Calculated properties

Crystal, Case, Method, E_HOMO − E_vac (atom side) [eV], LUMO energy relative to the vacuum level on the atom's side [eV]
"isolated Ru atom on free-standing monolayer 1H-MoS2 stretched biaxially by 2%, with two closest-spaced S vacancies on opposite faces", "as adsorbed, periodic sheet model with 79 atoms", HSE06+rVV10 on r2SCAN+rVV10 geometries, -5.91, -4.62